AlFeBi2O6 in R3 (+1.2% uniaxial strain along [1-100]) was studied in DFT-PBE (remark: not the ground state), where its maximum local spin moment equals 3.929 μB, its strain energy per atom equals 0.419 meV atom⁻¹ and its uniaxial stress (tension positive) equals 1.009 GPa.